Calculated properties

Within PBEsol on HSE06 geometries, a Cr(Si) center in beta-Si3N4 (charge 0, spin 1, about Cs symmetry, nucleus: N with 2 Si at 1.71 to 1.72 Å and 1 Cr at 1.84 Å, 1.84 Å from the atom with the most spin, mean of 2 alike) is found to have a ¹⁴N isotropic hyperfine coupling constant of -3.61 MHz, a nitrogen-14 anisotropic hyperfine parameter (A∥ − a)/2 of 1.04 MHz, a ¹⁴N quadrupole coupling constant e²qQ/h of -1.45 MHz and a net spin within the atom's Voronoi cell of 0.047 electrons.
A Cr(Ga) center in wurtzite GaN (charge +1, spin 1, about C3v symmetry, nucleus: N with 4 Ga at 1.94 to 1.95 Å, 3.75 Å from the atom with the most spin, mean of 6 alike) was studied in DFT-HSE06, where its ¹⁴N isotropic hyperfine coupling constant equals 0.45 MHz, its nitrogen-14 anisotropic hyperfine parameter (A∥ − a)/2 equals 0.12 MHz, its ¹⁴N quadrupole coupling constant e²qQ/h equals -0.10 MHz, its quadrupolar asymmetry parameter ηQ equals 0.55, its net spin within the atom's Voronoi cell equals 0.002 electrons and its net p-electron spin within the atom's projector augmented-wave sphere equals 0.001 electrons.
V(Al)-H(i) in 2H-AlN (charge +1, spin 3/2, about Cs symmetry, nucleus: N with 3 Al at 1.88 to 1.90 Å, with the most spin, mean of 3 alike) was studied in PBEsol on HSE06 geometries (remark: a state with opposed spins is lower; the ground state is unsure), where its ¹⁴N isotropic hyperfine coupling constant equals 6.13 MHz, its nitrogen-14 anisotropic hyperfine parameter (A∥ − a)/2 equals 10.8 MHz, its ¹⁴N quadrupole coupling constant e²qQ/h equals 4.94 MHz and its net spin within the atom's Voronoi cell equals 0.723 electrons.
Within PBEsol on HSE06 geometries, N(O)-H(i) in Si2N2O (Cmc21) (charge -1, spin 1/2, about Cs symmetry, nucleus: N with 1 H at 1.03 Å and 2 Si at 1.70 Å, part of the defect, 1.7 Å from the atom with the most spin) (remark: this charge is never the stable one) is found to have a ¹⁴N isotropic hyperfine coupling constant of 104 MHz, a nitrogen-14 anisotropic hyperfine parameter (A∥ − a)/2 of -0.22 MHz, a ¹⁴N quadrupole coupling constant e²qQ/h of 2.52 MHz and a net spin within the atom's Voronoi cell of 0.069 electrons.